Calculated properties

Formula & Space group & Theory & Lattice constant a [Å] \\
\hline
Ra2SrPtO6 & Fm-3m & r2SCAN meta-GGA & 8.653 \\